Within r2SCAN+rVV10, C<sub>12</sub>H<sub>20</sub>N<sub>12</sub>Na<sub>2</sub>NiO<sub>18</sub> (space group P-1) is found to have an electrons per atom (filled shells, N 2p) of 3.4, a band centre from the valence band top (filled shells, N 2p) of -5.83 eV, an electrons per atom (filled shells, H 1s) of 0.4 and a band centre from the valence band top (filled shells, H 1s) of -8.65 eV.
HfRhGa<sub>2</sub> (space group Cmcm) was studied in DFT-r2SCAN, where its resistivity times mean free path along worst axis equals 24.6 ×10⁻¹⁶ Ω m².
Within r2SCAN+rVV10, CsCuNpTe<sub>3</sub> (space group Cmcm) is found to have a mean electron mass of 4.10 electron masses.
Within DFT-HSE06, Ba8Pd4Sc3O18 (space group Pm-3m) is found to have a sizes of the largest moments within atomic spheres (Pd) of 0.11 μB.
Within r2SCAN+rVV10, KY<sub>2</sub>I<sub>7</sub> (space group Cmmm) is found to have an energy of formation of -1.5 eV per atom.
Within DFT-HSE06, AgRh(SO<sub>4</sub>)<sub>2</sub> (space group C2/m) is found to have a calculated band gap of 3.1 eV.
Within DFT-r2SCAN, Y<sub>2</sub>Ni<sub>3</sub>CuAl<sub>4</sub> (space group P-4m2) is found to have a unscreened plasma energy of free electrons of 4.98 eV, a least unscreened plasma energy over polarisations of 4.06 eV, a lowest plasmon of 15.25 eV, a plasmonic quality −ε1/ε2 at 633 nm of 0.69, a sunlight absorbed by an opaque piece of 34 % and a daylight through a 10 nm film of 37 %.
MnAlO(PO<sub>4</sub>) (space group P2<sub>1</sub>/c) was studied in r2SCAN+U shifted to the HSE06 gap, where its onset of direct absorption at 1 per μm equals 6.00 eV, its calculated onset above band gap equals 1.15 eV, its onset of direct absorption at 10 per μm equals 7.81 eV, its direct absorption at 589 nm equals 0.00 per μm and its efficiency of an ideal solar cell 0.5 μm thick by direct absorption equals 0.0 %.
Within r2SCAN+U, Na<sub>4</sub>AlV<sub>3</sub>O<sub>8</sub> (space group C2/m) is found to have an effective density of valence states at 300 K of 1.9e+20 per cm³, a distance to the next valence band of its spin of 0.18 eV and a distance to the valence top of the other spin of 0.05 eV.
Within r2SCAN+rVV10, C<sub>11</sub>H<sub>15</sub>ClN<sub>4</sub> (space group P2<sub>1</sub>) is found to have a field gradient Vzz (Cl) of 0.57 ×10²¹ V/m², a field gradient's asymmetry (Cl) of 0.57, a quadrupole coupling size (Cl) of 1.12 MHz and a highest NQR line (Cl) of 0.588 MHz.
AgGa<sub>6</sub>Al<sub>5</sub> (space group C2/m) was studied in DFT-r2SCAN, where its width of hyperbolic range equals 0.00 eV and its mean interband ε2 from 800 to 2500 nm equals 77.
Within DFT-r2SCAN, BaPt<sub>2</sub>In<sub>2</sub> (space group I4/mmm) is found to have a shear modulus of 20.6 GPa, a Young's modulus of 57.1 GPa, a Poisson ratio of 0.39, a density of 10.4 g/cm³, a hydrostatic bulk modulus of 82.8 GPa and a universal anisotropy index of 0.61.
Within DFT-r2SCAN, Ti<sub>5</sub>Zn (space group P-62m) is found to have a reflectance (450 nm) of 54 %, a reflectance (550 nm) of 58 %, a reflectance (633 nm) of 59 % and a reflectance (650 nm) of 60 %.
Zr<sub>6</sub>ZnC<sub>4</sub> (space group Cmcm) was studied in DFT-r2SCAN, where its elastic constant (C11) equals 335 GPa, its elastic constant (C12) equals 108 GPa, its elastic constant (C13) equals 90.0 GPa, its elastic constant (C22) equals 321 GPa, its elastic constant (C23) equals 101 GPa and its elastic constant (C33) equals 296 GPa.
Np<sub>3</sub>P<sub>4</sub> (space group I-43d) was studied in DFT-r2SCAN, where its net moment equals 1.3 μB per atom.
NbOsB (space group Pbam) was studied in DFT-r2SCAN, where its states at Fermi level with spin-orbit coupling equals 0.34 per eV per atom and its cohesive energy with spin-orbit coupling equals 7.36 eV/atom.
Y<sub>5</sub>Sb<sub>4</sub>P (space group I4/mmm) was studied in r2SCAN+rVV10, where its mean Bader charge (Y) equals 1.76 e, its mean Bader charge (Sb) equals -1.72 e and its mean Bader charge (P) equals -1.92 e.
PdCs₂I₂Br₂ (space group Pmm2) was studied in r2SCAN+rVV10 shifted to the HSE06 gap, where its refractive index at 589 nm (along a) equals 1.71, its refractive index at 589 nm (along b) equals 2.07 and its refractive index at 589 nm (along c) equals 2.05.
La6In5Ge (space group Cmmm) was studied in DFT-r2SCAN, where its states at the Fermi level per eV per atom of its element (La 5d) equals 0.83, its states at the Fermi level per eV per atom of its element (La 4f) equals 0.11, its states at the Fermi level per eV per atom of its element (In 5s) equals 0.048, its states at the Fermi level per eV per atom of its element (In 5p) equals 0.40, its states at the Fermi level per eV per atom of its element (Ge 4s) equals 0.045 and its states at the Fermi level per eV per atom of its element (Ge 4p) equals 0.39.
Within r2SCAN+rVV10, AgV<sub>4</sub>S<sub>8</sub> (space group Pm) is found to have an elastic constant (C44) of 13.6 GPa, an elastic constant (C55) of 9.9 GPa, an elastic constant (C66) of 61.1 GPa, an elastic constant (C15) of 2.6 GPa, an elastic constant (C25) of -3.0 GPa and an elastic constant (C35) of 0.4 GPa.
Cr<sub>2</sub>O(PO<sub>4</sub>)<sub>2</sub> (space group Pnma) was studied in r2SCAN+U, where its calculated band gap equals 0.0 eV.
Y<sub>6</sub>Rh<sub>5</sub>In (space group Immm) was studied in DFT-r2SCAN, where its electrons per atom (filled shells, In 5p) equals 2.3 and its band centre from the Fermi level (filled shells, In 5p) equals -2.35 eV.
Li3Y2ScS6 (space group C2/m) was studied in r2SCAN with spin–orbit coupling, where its valence spin splitting equals 0.00 meV, its valence spin splitting coefficient α equals 0.00 eV Å, its conduction spin splitting equals 0.00 meV and its conduction spin splitting coefficient α equals 0.00 eV Å.
Within r2SCAN+U, LiCaCoF<sub>6</sub> (space group C2/c) is found to have a nearest neighbours (Co–F) of 1.90 Å, a nearest neighbours (Li–F) of 1.98 Å and a nearest neighbours (Ca–F) of 2.26 Å.
Within r2SCAN+rVV10 shifted to the HSE06 gap, FrPt2S3 (space group R-3m) is found to have a calculated onset above band gap of 0.04 eV, an onset of direct absorption at 10 per μm of 2.52 eV, a direct absorption at 589 nm of 0.00 per μm and an efficiency of an ideal solar cell 0.5 μm thick by direct absorption of 17.2 %.
Y3SiSe2 (space group Immm) was studied in DFT-r2SCAN, where its interband ε2 (3 eV) equals 7.5 and its interband ε2 (5 eV) equals 7.0.
Within DFT-r2SCAN, TiNbPd<sub>6</sub> (space group P4/mmm) is found to have an energy of formation of -0.5 eV per atom.
natisite-type Li<sub>2</sub>TiGeO<sub>5</sub> was studied in DFT-r2SCAN, where its mean Bader basin volume (Li) equals 3.2 Å³, its mean Bader basin volume (Ti) equals 7.4 Å³, its mean Bader basin volume (Ge) equals 7.6 Å³ and its mean Bader basin volume (O) equals 15.1 Å³.
Within DFT-HSE06, Tl<sub>2</sub>Ba<sub>3</sub>PuO<sub>9</sub> (space group P-3m1) is found to have a calculated least direct gap of 1.83 eV.
Within r2SCAN+rVV10, LiGdBr<sub>4</sub> (space group I4<sub>1</sub>/a) is found to have a nearest neighbours (Li–Br) of 2.51 Å and a nearest neighbours (Gd–Br) of 2.91 Å.
Within DFT-r2SCAN, Y<sub>2</sub>ScMg<sub>3</sub> (space group P4/mmm) is found to have a nearest neighbours (Sc–Mg) of 3.15 Å and a nearest neighbours (Y–Mg) of 3.29 Å.
Within DFT-r2SCAN, HfAgIn (space group Cmcm) is found to have a nearest neighbours (Ag–In) of 2.91 Å and a nearest neighbours (Hf–Ag) of 2.95 Å.